[PBEsol] anatase TiO2 supercell of 8 formula units with 2 Ti replaced by Sc and 1 O vacancy, lowest-energy configuration found, zero stress (remark: the same calculation in r2SCAN+rVV10 missed its lab check; the anatase cell is probably only metastable; the anatase cell is partly reconstructed; these methods wrongly put other TiO2 phases below rutile): energy relative to the rutile phase = -40.7 meV per formula unit
[PBEsol] anatase polymorph of TiO2 with substitution of 1 Ti by Dy and 1 O by F in every 8 formula units, lowest-energy configuration found, zero stress (remark: the same calculation in r2SCAN+rVV10 missed its lab check; the anatase cell is probably only metastable; these methods wrongly put other TiO2 phases below rutile): energy relative to the rutile phase = -80.3 meV per formula unit
[r2SCAN+rVV10] anatase-type TiO2 with 3 Ga on the Ti sublattice and 1 Ga in interstitial positions per 12 formula units, lowest-energy configuration found, zero stress (remark: this method missed its lab check; the rutile cell can't hold a distortion that may lower it; these methods wrongly put other TiO2 phases below rutile): energy relative to the rutile phase = 12.1 meV per formula unit
[PBEsol] brookite TiO2 with 2 Nd for Ti and 1 O vacancy in 8 formula units, lowest arrangement found, stress-free (remark: the same calculation in r2SCAN+rVV10 missed its lab check; the rutile cell is partly reconstructed; the brookite cell is probably only metastable; the brookite cell is partly reconstructed; these methods wrongly put other TiO2 phases below rutile; the brookite cell's phonons weren't tested): energy relative to the rutile phase = -128.6 meV per formula unit
[PBEsol] brookite TiO2 with 4 In for Ti and 2 O vacancies in 8 formula units, lowest-energy configuration found, zero stress (remark: the same calculation in r2SCAN+rVV10 missed its lab check; the rutile cell is probably only metastable; the brookite cell is probably only metastable; the brookite cell is partly reconstructed; these methods wrongly put other TiO2 phases below rutile; the brookite cell's phonons weren't tested): energy relative to the rutile phase = -158.6 meV per formula unit
[LDA] brookite TiO2 with 4 Ga for Ti and 2 O vacancies in 8 formula units, lowest arrangement found, stress-free (remark: the same calculation in r2SCAN+rVV10 missed its lab check; the rutile cell is probably only metastable; these methods wrongly put other TiO2 phases below rutile; the brookite cell's phonons weren't tested): energy relative to the rutile phase = -118.1 meV per formula unit
[LDA] α-PbO2-type TiO2 with 1 Sc for Ti and 1 Ta for Ti in 16 formula units, lowest arrangement found, stress-free (remark: the same calculation in r2SCAN+rVV10 missed its lab check; these methods wrongly put other TiO2 phases below rutile; the α-PbO2-type cell's phonons weren't tested): energy relative to the rutile phase = -32.0 meV per formula unit
[HSE06 on r2SCAN+rVV10 geometries] α-PbO2-type TiO2 with 4 Ta for Ti and 1 Ti vacancy in 16 formula units, lowest arrangement found, stress-free (remark: the same calculation in r2SCAN+rVV10 missed its lab check; the rutile cell can't hold a distortion that may lower it; these methods wrongly put other TiO2 phases below rutile; the α-PbO2-type cell's phonons weren't tested): energy relative to the rutile phase = 3.0 meV per formula unit
[PBEsol] anatase TiO2 supercell of 8 formula units with 2 Ti replaced by Lu and 1 O vacancy, lowest-energy configuration found, zero stress (remark: the same calculation in r2SCAN+rVV10 missed its lab check; the anatase cell is probably only metastable; the anatase cell is partly reconstructed; these methods wrongly put other TiO2 phases below rutile): energy relative to the rutile phase = -64.4 meV per formula unit
[HSE06 on r2SCAN+rVV10 geometries] anatase polymorph of TiO2 with substitution of 1 Ti by Sc and 1 O by F in every 8 formula units, lowest-energy configuration found, zero stress (remark: the same calculation in r2SCAN+rVV10 missed its lab check; these methods wrongly put other TiO2 phases below rutile): energy relative to the rutile phase = -68.3 meV per formula unit
[HSE06 on r2SCAN+rVV10 geometries] anatase polymorph of TiO2 with substitution of 1 Ti by Al and 1 O by Cl in every 8 formula units, lowest-energy configuration found, zero stress (remark: the same calculation in r2SCAN+rVV10 missed its lab check; these methods wrongly put other TiO2 phases below rutile): energy relative to the rutile phase = -12.3 meV per formula unit
[LDA] B/Ta co-substituted anatase TiO2 with 1 B and 1 Ta on the Ti sublattice per 8 f.u., lowest-energy configuration found, zero stress (remark: the same calculation in r2SCAN+rVV10 missed its lab check; these methods wrongly put other TiO2 phases below rutile): energy relative to the rutile phase = 14.7 meV per formula unit
[r2SCAN+rVV10] brookite (TiO2)_8 containing 2 substitutional Zr at Ti positions, single quasirandom atomic arrangement, relaxed to σij = 0 (remark: this method missed its lab check; these methods wrongly put other TiO2 phases below rutile; the brookite cell's phonons weren't tested): energy relative to the rutile phase = -28.0 meV per formula unit
[LDA] anatase TiO2 with 1 Ta for Ti and 1 N for O in 16 formula units, lowest arrangement found, stress-free (remark: the same calculation in r2SCAN+rVV10 missed its lab check; these methods wrongly put other TiO2 phases below rutile): energy relative to the rutile phase = -37.8 meV per formula unit
[r2SCAN+rVV10] cell of 8 TiO2 units in the α-PbO2 structure with 1 Ti exchanged for La and 1 O for F, lowest-energy configuration found, zero stress (remark: this method missed its lab check; the rutile cell is partly reconstructed; the α-PbO2-type cell is partly reconstructed; these methods wrongly put other TiO2 phases below rutile; the α-PbO2-type cell's phonons weren't tested): energy relative to the rutile phase = -48.6 meV per formula unit
[PBEsol] cell of 16 TiO2 units in the α-PbO2 structure with 1 Ti exchanged for Sc and 1 O for F, lowest-energy configuration found, zero stress (remark: the same calculation in r2SCAN+rVV10 missed its lab check; these methods wrongly put other TiO2 phases below rutile; the α-PbO2-type cell's phonons weren't tested): energy relative to the rutile phase = -17.2 meV per formula unit
[PBEsol] Dy-doped brookite TiO2 (2 Dy on Ti sites and 1 oxygen vacancy per 8 f.u.), lowest-energy configuration found, zero stress (remark: the same calculation in r2SCAN+rVV10 missed its lab check; the brookite cell is probably only metastable; the brookite cell is partly reconstructed; these methods wrongly put other TiO2 phases below rutile; the brookite cell's phonons weren't tested): energy relative to the rutile phase = -122.6 meV per formula unit
[PBEsol] α-PbO2-type TiO2 with 1 P for Ti and 1 N for O in 8 formula units, lowest arrangement found, stress-free (remark: the same calculation in r2SCAN+rVV10 missed its lab check; these methods wrongly put other TiO2 phases below rutile; the α-PbO2-type cell's phonons weren't tested): energy relative to the rutile phase = 31.7 meV per formula unit
[HSE06 on r2SCAN+rVV10 geometries] brookite TiO2, at zero stress (remark: the same calculation in r2SCAN+rVV10 missed its lab check; these methods wrongly put other TiO2 phases below rutile; the brookite cell's phonons weren't tested): energy relative to the rutile phase = -40.8 meV per formula unit
[HSE06 on r2SCAN+rVV10 geometries] anatase TiO2 supercell of 16 formula units with 1 Ti replaced by Ba and 1 O vacancy, lowest-energy configuration found, zero stress (remark: the same calculation in r2SCAN+rVV10 missed its lab check; the rutile cell is partly reconstructed; the rutile cell can't hold a distortion that may lower it; the anatase cell is partly reconstructed; these methods wrongly put other TiO2 phases below rutile): energy relative to the rutile phase = -82.8 meV per formula unit
[r2SCAN+rVV10] anatase-type TiO2 containing 1 interstitial H and 1 Ti-site Y for every 16 formula units, lowest-energy configuration found, zero stress (remark: this method missed its lab check; the rutile cell can't hold a distortion that may lower it; these methods wrongly put other TiO2 phases below rutile): energy relative to the rutile phase = 8.3 meV per formula unit
[r2SCAN+rVV10] Hf-substituted α-PbO2-type TiO2 (6 Hf_Ti per 8 f.u.), single quasirandom atomic arrangement, relaxed to σij = 0 (remark: this method missed its lab check; these methods wrongly put other TiO2 phases below rutile; the α-PbO2-type cell's phonons weren't tested): energy relative to the rutile phase = -64.8 meV per formula unit
[PBEsol] cell of 8 TiO2 units in the α-PbO2 structure with 1 Ti exchanged for Ba and 2 O for F, lowest-energy configuration found, zero stress (remark: the same calculation in r2SCAN+rVV10 missed its lab check; the rutile cell is partly reconstructed; the α-PbO2-type cell is partly reconstructed; these methods wrongly put other TiO2 phases below rutile; the α-PbO2-type cell's phonons weren't tested): energy relative to the rutile phase = -36.9 meV per formula unit
[r2SCAN+rVV10] α-PbO2-type TiO2 with 1 Sr for Ti and 2 F for O in 8 formula units, lowest arrangement found, stress-free (remark: this method missed its lab check; the α-PbO2-type cell is partly reconstructed; these methods wrongly put other TiO2 phases below rutile; the α-PbO2-type cell's phonons weren't tested): energy relative to the rutile phase = -30.5 meV per formula unit